Calculated properties

HSE06@PBE gives WMoSSe3 (Pm, #6) a calculated band gap of 1.3 eV.
BEEF-vdW predicts that the Hf(Ca) defect (9-fold site) in Ca3Ni2Ga3 (P21/m, #11) (1 out of 12) (remark: doubtful: it includes the strain energy of another functional's geometry) has an energy of substitution of 0.5 eV.
PET-OMat-S (machine-learned potential) gives the Mn(Cr) defect (site 1 of 3) in Cr3HfTi2N6 (P3m1, #156) (1 out of 12) an energy of substitution of 0.5 eV.
HSE06 predicts that K2BeO2(010) surface (P21/c, #14) (11.5 Å slab) has a calculated band gap of 3.0 eV.
r2SCAN+rVV10 predicts that CdHgTe2(11-20) surface (P3m1, #156) (4.6 Å slab) has an IP of 5.6 eV.
SG4 gives the Va(Sr)[0] defect in SrCaAg2 (Pmma, #51) (relative to the pure elements, supercell of 32 atoms) (remark: doubtful: it includes the strain energy of another functional's geometry) a defect formation energy of 2.2 eV.
r2SCAN gives Mg3Pd4Al2(10-10) surface (P-3m1, #164) (11.3 Å slab) an E_vac − EF of 3.9 eV.
rev-vdW-DF2 gives the Zr(Ti) defect in TiNi2Te3 (P21/m, #11) (1 out of 4) (remark: doubtful: it includes the strain energy of another functional's geometry) an energy of substitution of -0.4 eV.